[DFT-r2SCAN] CaF2 [Fm-3m], fluorite-type structure, in shear on (111) along [11-2], other stresses relaxed (remark: past the first instability in r2SCAN): shortest interatomic distance d(Ca–F) at the highest stress for pairs that were neighbours before straining = 2.27 angstrom, longest Ca-F distance at maximum stress among pairs that are neighbours in the undeformed lattice = 2.67 angstrom, minimum F–F distance at maximum stress among atoms that are neighbors in the unstrained crystal = 2.46 angstrom, longest F–F bond length at peak stress (bonds as defined in the unstrained crystal) = 2.94 angstrom
[PBE0-D3(BJ)] gaseous [CaF2]2: shortest Ca-F bond length (center to ligand) = 1.995 angstrom, longest center-to-ligand Ca-F distance = 2.287 angstrom, IAO charge on the central Ca = 1.87 e, atoms-in-molecules (AIM) charge of the central Ca atom = 1.64 e, d(M···M), M = central atom = 2.955 angstrom